Simulation summary

wurtzite aluminum nitride [P6$_{3}$mc], Sn-on-Al substitution, charge +1, atom: Al with 4 N at 1.87 to 1.91 Å, 3.1 Å from the defect by PBEsol ΔSCF on r2SCAN geometries (remark: such values missed their lab check, which had only other elements) => core-level Al 2p binding-energy shift (relative to the perfect crystal) 0.50 eV